Computed values

crystal & space group & theory & calculated band gap [eV] \\
\hline
Ga$_{2}$AuSb$_{3}$As$_{6}$ & P3m1, trigonal & r2SCAN-L & 0.00 \\
ordered Sn$_{0.5}$Ge$_{0.5}$Se & C2/m, monoclinic & optB88-vdW & 0.00 \\
C$_{14}$H$_{4}$S$_{12}$ & P$\bar{1}$, triclinic & HSE06+D3(BJ) & 1.99 \\
CoRh3P4S4 & R3 & GW (G₀W₀@r2SCAN) & 1.83 \\